First-principles data

An interstitial lithium atom complexed with a lithium dopant on a gallium site (Liᵢ–Li_Ga) in β-gallium sesquioxide (charge 0, spin 1/2, on the Ga site with 4 O at a mean 1.84 Å, about C1 symmetry, nucleus: Li with 4 O at 1.79 to 2.10 Å, 1 Li at 2.24 Å and 1 Ga at 2.54 Å, part of the defect, 1.9 Å from the atom with the most spin) was studied in PBEsol on HSE06 geometries (remark: a lower, rearranged state exists), where its isotropic ⁷Li hyperfine coupling a equals -0.63 MHz, its axial ⁷Li hyperfine coupling b (A∥ = a + 2b) equals 2.31 MHz, its quadrupole coupling eQVzz/h of ⁷Li equals -0.28 MHz and its net spin on the atom (in its Voronoi cell) equals 0.000 electrons.